- TiMoWSnS8 (space group P-1): r2SCAN+rVV10 (remark: doubtful: it includes the strain energy of another functional's geometry) mixing enthalpy with respect to C2/m TiMo2SnS8 and C2/m TiW2SnS8 -1.841 meV/atom